MgO (magnesium monoxide) (Fm-3m), nearest-neighbor Li_{Mg}–V_{Mg} pair, charge -1, spin 1, about C2v symmetry, nucleus: O with 6 Mg at 2.08 to 2.14 Å, 2.93 Å from the atom with the most spin, mean of 4 alike by DD-PBE0 on HSE06 geometries -> isotropic hyperfine interaction with the oxygen-17 nucleus -1.15 MHz, anisotropic ¹⁷O hyperfine coupling constant b (A∥ = a + 2b) -1.80 MHz, CQ(¹⁷O) -0.54 MHz, spin-up minus spin-down electron count in the atom's Voronoi cell 0.018 electrons
baddeleyite-type hafnium dioxide, nearest-neighbor S_{O}–Si_{Hf} pair, charge -1, spin 1/2, on the O site with 4 Hf at a mean 2.20 Å, about C1 symmetry, nucleus: O with 3 Hf at 2.08 to 2.15 Å, 2.72 Å from the atom with the most spin by DD-PBE0 on HSE06 geometries (remark: this charge is never the stable one) -> isotropic hyperfine interaction with the oxygen-17 nucleus -35.7 MHz, anisotropic ¹⁷O hyperfine coupling constant b (A∥ = a + 2b) -3.19 MHz, CQ(¹⁷O) 0.92 MHz, spin-up minus spin-down electron count in the atom's Voronoi cell 0.044 electrons
m-zirconium oxide, nearest-neighbor Ga_{Zr}–N_{O} pair, charge +1, spin 1/2, on the O site with 3 Zr at a mean 2.09 Å, about C1 symmetry, nucleus: O with 3 Zr at 2.11 to 2.22 Å, 2.73 Å from the atom with the most spin by DD-PBE0 on HSE06 geometries (remark: this charge is never the stable one) -> isotropic hyperfine interaction with the oxygen-17 nucleus -5.34 MHz, anisotropic ¹⁷O hyperfine coupling constant b (A∥ = a + 2b) -3.85 MHz, CQ(¹⁷O) -0.43 MHz, spin-up minus spin-down electron count in the atom's Voronoi cell 0.021 electrons
bixbyite In2O3 (Ia-3), Mo on In's site next to interstitial F, charge +1, spin 1/2, on the In site with 6 O at a mean 2.19 Å, about C1 symmetry, nucleus: O with 1 Mo at 1.94 Å and 3 In at 2.27 to 2.31 Å, 1.94 Å from the atom with the most spin by r2SCAN on HSE06 geometries (remark: in a test radical the isotropic part was over 25% off the all-electron value) -> isotropic hyperfine interaction with the oxygen-17 nucleus -5.21 MHz, anisotropic ¹⁷O hyperfine coupling constant b (A∥ = a + 2b) -7.36 MHz
θ-aluminium oxide, nearest-neighbor F_{O}–Ga_{Al} pair, charge 0, spin 1/2, on the Al site with 4 O at a mean 1.77 Å and the O site with 3 Al at a mean 1.83 Å, about Cs symmetry, nucleus: O with 3 Al at 1.73 to 1.88 Å, 4.11 Å from the atom with the most spin by DD-PBE0 on HSE06 geometries (remark: this charge is never the stable one) -> isotropic hyperfine interaction with the oxygen-17 nucleus -9.06 MHz, anisotropic ¹⁷O hyperfine coupling constant b (A∥ = a + 2b) -0.66 MHz, CQ(¹⁷O) 2.66 MHz, spin-up minus spin-down electron count in the atom's Voronoi cell 0.004 electrons
rutile titanium(IV) oxide (P42/mnm), Ru_{Ti}, charge +1, spin 3/2, about D2h symmetry, nucleus: O with 1 Ru at 1.96 Å and 2 Ti at 1.99 Å, 1.96 Å from the atom with the most spin, mean of 2 alike by DD-PBE0 on HSE06 geometries -> isotropic hyperfine interaction with the oxygen-17 nucleus -0.17 MHz, anisotropic ¹⁷O hyperfine coupling constant b (A∥ = a + 2b) 2.66 MHz, CQ(¹⁷O) -4.14 MHz, spin-up minus spin-down electron count in the atom's Voronoi cell 0.088 electrons
HfSiO4 (hafnium(IV) silicate) (I41/amd), nearest-neighbor Ti_{Hf}–Y_{Hf} pair, charge 0, spin 1/2, about C1 symmetry, nucleus: O with 1 Si at 1.67 Å, 1 Ti at 2.18 Å and 1 Y at 2.33 Å, with the most spin by PBEsol on HSE06 geometries -> isotropic hyperfine interaction with the oxygen-17 nucleus -41.6 MHz, anisotropic ¹⁷O hyperfine coupling constant b (A∥ = a + 2b) -63.0 MHz, CQ(¹⁷O) -5.08 MHz, spin-up minus spin-down electron count in the atom's Voronoi cell 0.409 electrons
monoclinic gallia, nearest-neighbor C_{O}–Ti_{Ga} pair, charge 0, spin 1/2, on the Ga site with 6 O at a mean 2.00 Å and the O site with 3 Ga at a mean 1.87 Å, about Cs symmetry, nucleus: O with 3 Ga at 1.84 to 1.95 Å, 2.68 Å from the atom with the most spin by hybrid DFT (HSE06) (remark: this charge is never the stable one) -> isotropic hyperfine interaction with the oxygen-17 nucleus -26.8 MHz, anisotropic ¹⁷O hyperfine coupling constant b (A∥ = a + 2b) -7.47 MHz, CQ(¹⁷O) 6.07 MHz, ηQ 0.07, spin-up minus spin-down electron count in the atom's Voronoi cell 0.048 electrons, site-projected net spin of s character (PAW sphere) 0.003 electrons
ordered Hf0.5Zr0.5O2 (Pc), Co_{Hf}, polar orthorhombic phase, Hf and Zr in alternate (001) planes, charge -2, spin 3/2, about C1 symmetry, nucleus: O with 1 Hf at 2.09 Å, 2 Zr at 2.11 to 2.19 Å and 1 Co at 2.26 Å, 2.26 Å from the atom with the most spin by PBEsol on HSE06 geometries -> isotropic hyperfine interaction with the oxygen-17 nucleus -10.2 MHz, anisotropic ¹⁷O hyperfine coupling constant b (A∥ = a + 2b) -3.04 MHz, spin-up minus spin-down electron count in the atom's Voronoi cell 0.045 electrons
cubic yttrium(III) oxide, nearest-neighbor Ca_{Y}–Zr_{Y} pair, charge +1, spin 1/2, on the Y site with 6 O at a mean 2.28 Å and the Y site with 6 O at a mean 2.28 Å, about C1 symmetry, nucleus: O with 3 Y at 2.24 to 2.29 Å and 1 Ca at 2.35 Å, 2.95 Å from the atom with the most spin by r2SCAN on HSE06 geometries (remark: in a test radical the isotropic part was over 25% off the all-electron value) -> isotropic hyperfine interaction with the oxygen-17 nucleus -4.54 MHz, anisotropic ¹⁷O hyperfine coupling constant b (A∥ = a + 2b) -6.45 MHz
rutile SnO2 (P42/mnm), Re on Sn's site, charge +2, spin 1/2, about D2h symmetry, nucleus: O with 3 Sn at 2.04 to 2.07 Å, 5.67 Å from the atom with the most spin, mean of 4 alike by PBEsol on HSE06 geometries -> isotropic hyperfine interaction with the oxygen-17 nucleus -2.46 MHz, anisotropic ¹⁷O hyperfine coupling constant b (A∥ = a + 2b) -0.32 MHz, CQ(¹⁷O) 6.54 MHz, spin-up minus spin-down electron count in the atom's Voronoi cell 0.002 electrons
zincite (zinc monoxide), nearest-neighbor Cu_{Zn}–Li_{Zn} pair, charge 0, spin 1, about Cs symmetry, nucleus: O with 1 Cu at 1.90 Å and 3 Zn at 2.02 to 2.04 Å, 1.9 Å from the atom with the most spin, mean of 2 alike by hybrid DFT (HSE06) -> isotropic hyperfine interaction with the oxygen-17 nucleus -24.5 MHz, anisotropic ¹⁷O hyperfine coupling constant b (A∥ = a + 2b) -18.4 MHz, CQ(¹⁷O) -4.58 MHz, ηQ 0.12, spin-up minus spin-down electron count in the atom's Voronoi cell 0.238 electrons, site-projected net spin of s character (PAW sphere) 0.008 electrons